## Ce3FeN (space group Pm-3m)
MACE-MPA-0 (machine-learned potential) results
remark: not the ground state
G_H: 19.77 GPa
isotropic Young's modulus in the Voigt–Reuss–Hill (VRH) scheme: 53.97 GPa
elastic tensor component C11: 112.8 GPa
elastic tensor component C12: 43.62 GPa
elastic tensor component C44: 13.34 GPa
ν (Hill average): 0.365